DFT results

Zr5Si2SbO in #63 by r²SCAN -> computed band gap 0.00 eV
CaW6O12 in #148, (3-1-21) face by r²SCAN (remark: perhaps lowered by a distortion) -> surface energy 1.35 J/m²
Bi3SeBr7 in #156, Pb dopant on a Bi site (PbBi) by the study of a defect (r2SCAN+rVV10, along one configuration coordinate) -> room-temperature width of the acceptor's emission band 0.42 eV, defect's Huang-Rhys factor 33.4
ZrPtGa2 in #63, (112) face by r²SCAN -> surface energy 1.47 J/m²